1. K$_5$O$_2$Cl (space group I4/mcm): DFT-r2SCAN shortest K–O distance 2.55 Å, shortest K–Cl distance 3.36 Å
2. CsAg$_2$RuBr$_8$ (space group P$\bar{1}$): r2SCAN+rVV10 total magnetic moment per atom 0.0 Bohr magnetons per atom